First-principles data

Q: What does transition-state theory on rev-vdW-DF2//r2SCAN+rVV10 (no better than guessing on published processes) give for the initial uptake of pentakis(dimethylamido)tantalum after the inhibitor acetylacetone (enol) (100 Pa; a full layer wherever it stays) on clean ruthenium (0001) versus OH-terminated amorphous SiO2 (4.1 OH/nm²) (p_precursor = 10 Pa) (remark: this method missed its lab check on sticking probabilities; first steps on ideal surfaces, not a film's selectivity; one patch of a glass that a learned potential made; the slab has a lower form; this approach missed its lab check on selectivity; uptake on Ru(0001) is rough)?
A: The log10 of the ratio of the uptake rate on Ru(0001) to that on SiO2 at 150 °C is -10.5, the log10 of the ratio of the uptake rate on Ru(0001) to that on SiO2 at 250 °C is -10.5 and the log10 of the ratio of the uptake rate on Ru(0001) to that on SiO2 at 350 °C is -10.5.